Calculated properties

When the gas-phase reaction BaI2 → BaI + I is calculated with PBE0-D3(BJ) (remark: not checked against measurements), the bond dissociation enthalpy at 298 K is 357.8 kJ/mol and the reaction entropy at 298 K and 1 bar is 108 J/(mol K).